PBEsol gives a (001) superlattice of perovskite SrTiO3 and CaTiO3 (1 and 3 cation planes in turn, stress-free) (remark: not checked against measurements) a total energy relative to the perovskite end members (0.25 SrTiO3 + 0.75 CaTiO3) of 35.9 meV per formula unit.